Simulation summary

## CePtPO (P4/nmm), under 8 GPa pressure
revTPSS results
density of states within about 0.2 eV of the Fermi level: 1.077 states/eV per atom

## Co-Pt compound CoPt5 (Cmmm)
PBEsol+SOC results
density of states within about 0.2 eV of the Fermi level: 1.303 states/eV per atom
largest spin moment on one atom: 1.975 μB
largest orbital moment on one atom, in size: 0.072 μB

## zirconium niobium indium carbide Zr3NbIn2C2 (P3m1)
HSE12 results
density of states within about 0.2 eV of the Fermi level: 0.255 states/eV per atom

## chromium boride Cr2B (I4/mcm)
r2SCAN-L results
density of states within about 0.2 eV of the Fermi level: 0.832 states/eV per atom

## palladium niobium telluride PdNb2Te6 (C2/m), ε_[010] = -1.5%, uniaxial
HSE06 results
density of states within about 0.2 eV of the Fermi level: 0.196 states/eV per atom

## platinum vanadium molybdenum selenide PtVMoSe6 (Cm)
r2SCAN+rVV10 results
density of states within about 0.2 eV of the Fermi level: 0.290 states/eV per atom

## ZrNb2Ti3Ge2Si (Amm2), (010) biaxial strain, ε_∥ = +2.4%, ε_⊥ = 0
LDA results
density of states within about 0.2 eV of the Fermi level: 0.380 states/eV per atom

## Hf-Pt-Al compound Hf6PtAl2 (P-62m), ε_[1-100] = +0.8%, uniaxial
r2SCAN results
density of states within about 0.2 eV of the Fermi level: 0.734 states/eV per atom
energy relative to the unstrained cell: 0.662 meV/atom
uniaxial stress, positive in tension: 1.318 GPa